DFT results

Within r2SCAN+rVV10, the (100) face of cubic iron ditelluride (Pa3̄) is found to have a workfunction of 4.66 eV.
Within r2SCAN+rVV10, the (401) face of monoclinic SnZn₂Sb₂ (C2/m) is found to have a workfunction of 4.79 eV.
The (01-12) surface of As2PoSe2 (R-3m) was studied in r2SCAN+D4, where its workfunction equals 4.60 eV.
Within r²SCAN, the (112̄0) face of rhombohedral AlFe₃C (R3̄m) is found to have a workfunction of 4.43 eV.
The (0001) face of rhombohedral Ga₂Fe₃ (R3̄m) was studied in r²SCAN, where its workfunction equals 4.62 eV.
The (111) surface of Mn3Si (Pm-3m) was studied in r²SCAN, where its workfunction equals 4.41 eV.
Within r²SCAN, the (011̄8) face of rhombohedral Co₃Mn₂ (R3̄m) is found to have a workfunction of 4.21 eV.
Within r2SCAN+rVV10, the (113) face of tetragonal Mn₂ZrYC₂ (P4̄m2) is found to have a workfunction of 3.11 eV.
The (110) face of tetragonal Ru₂W₅Ti₃ (P4/mmm) was studied in r²SCAN, where its workfunction equals 4.69 eV.
The (101) face of orthorhombic CoLaB₄ (Pbam) was studied in r²SCAN, where its workfunction equals 3.46 eV.
The (11-26) surface of GaSbPo2 (R-3m) was studied in r2SCAN+D4, where its workfunction equals 4.05 eV.
Within r2SCAN+rVV10, the (101) face of marcasite cobalt disulfide is found to have a workfunction of 4.85 eV.
The (116) face of tetragonal Mn₂Nb (I4/mmm) was studied in r2SCAN+rVV10, where its workfunction equals 3.93 eV.
The (012) face of orthorhombic Pd₂Ni (Pnma) was studied in r²SCAN, where its workfunction equals 4.76 eV.
The (111) face of tetragonal Ni₃Fe (I4/mmm) was studied in r²SCAN, where its workfunction equals 4.55 eV.
Within r²SCAN, the (210) face of orthorhombic BiMoNb₅Sb (Pmm2) is found to have a workfunction of 4.03 eV.
Within r²SCAN, the (001) surface of Au2Ga3Al (P4/mmm) is found to have a workfunction of 4.66 eV.
Within r²SCAN, the (10-16) surface of Y2ZrBi2Se (P63/mmc) is found to have a workfunction of 3.44 eV.
The (112) face of orthorhombic Rh₅CoFe₆ (Immm) was studied in r²SCAN, where its workfunction equals 4.36 eV.
Within r²SCAN, the (331) face of L21 InTiPd₂ is found to have a workfunction of 4.04 eV.
Within GGA-PBEsol, the (100) face of lacunar spinel V₄GaS₈ (F4̄3m) is found to have a workfunction of 5.18 eV.
Within r²SCAN, the (331) face of Heusler FeCo₂Ge is found to have a workfunction of 4.27 eV.
Within r²SCAN, the (010) face of orthorhombic TmB₁₂C₂ (Immm) is found to have a workfunction of 4.42 eV.
Within r²SCAN, the (041) surface of La2Ni2In (Pbam) (no spin) is found to have a workfunction of 2.98 eV.
Within r²SCAN, the (301) face of tetragonal Ga₂Ni₄Ca (P4₂/mnm) (NSP calculation) is found to have a workfunction of 3.72 eV.
The (110) face of tetragonal PtFe₃MnB₄ (P4₂mc) was studied in r²SCAN, where its workfunction equals 4.90 eV.
The (211) face of cubic Ni₂Sc (Fd3̄m) (NSP calculation) was studied in r²SCAN, where its workfunction equals 3.92 eV.
The (110) face of tetragonal NiTh₂C₂ (I4/mmm) (NSP calculation) was studied in r²SCAN, where its workfunction equals 2.93 eV.
The (0001) face of trigonal Pd₃Mn₂Zr (P3̄m1) was studied in r²SCAN, where its workfunction equals 4.04 eV.
The (100) face of orthorhombic Zn₃Hf (Cmcm) was studied in r²SCAN, where its workfunction equals 4.35 eV.
The (101) face of tetragonal manganese monogermanide (P4/mmm) was studied in r²SCAN, where its workfunction equals 4.30 eV.
The (110) face of orthorhombic SnIn₂Pd₂Co₄Sc₃ (Immm) was studied in r2SCAN+rVV10, where its workfunction equals 3.98 eV.